| compound | system | functional | remark | result |
|---|---|---|---|---|
| neutral Lu atom interacting with a neutral Re atom in vacuum | lowest state found, impact parameter b = 0, vs. Ecm | scalar-relativistic r2SCAN | not checked against measurements | distance of closest approach at 300 eV 0.970 Å; distance of closest approach at 1000 eV 0.751 Å; distance of closest approach at 3000 eV 0.574 Å |
| neutral Os atom interacting with a neutral Ir atom in vacuum | lowest state found, impact parameter b = 0, vs. Ecm | scalar-relativistic LDA | not checked against measurements; lacks spin-orbit coupling, which matters here | distance of closest approach at 1 eV 1.682 Å; distance of closest approach at 3 eV 1.646 Å; distance of closest approach at 10 eV 1.555 Å; distance of closest approach at 30 eV 1.415 Å; distance of closest approach at 100 eV 1.209 Å |
| an isolated pair of neutral Ru and Sb atoms | lowest electronic state found, head-on collision, by centre-of-mass energy | scalar-relativistic CCSD(T) | not checked against measurements | distance of closest approach at 30 eV 1.488 Å; distance of closest approach at 100 eV 1.221 Å |
| homonuclear pair of neutral nickel atoms in isolation | lowest state found, impact parameter b = 0, vs. Ecm | scalar-relativistic CCSD(T) | not checked against measurements; less sure, as one determinant describes the pair poorly | distance of closest approach at 3 eV 1.545 Å |
| an isolated pair of neutral Tc and Os atoms | lowest electronic state found, head-on collision, by centre-of-mass energy | scalar-relativistic CCSD(T) | not checked against measurements; lacks spin-orbit coupling, which matters here | distance of closest approach at 10 eV 1.535 Å; distance of closest approach at 30 eV 1.377 Å |